First-principles data

When MnNiAl (space group #194) (+2% [1-100] uniaxial strain) is calculated with LDA, the DOS within ~0.2 eV of EF is 0.689 states/eV per atom, the degree of spin polarisation around EF is -37.68 % and the largest local magnetic moment (spin contribution) is 2.965 Bohr magnetons.
When ZrTiN2 (space group #123) (-2.4% isotropic strain within the (001) plane) is calculated with PBEsol, the DOS within ~0.2 eV of EF is 0.392 states/eV per atom, the average Fermi velocity is 7.603 10⁵ m/s, the strain energy per atom is 29.07 meV/atom and the half-trace of the in-plane stress tensor (compression negative) is -19.04 GPa.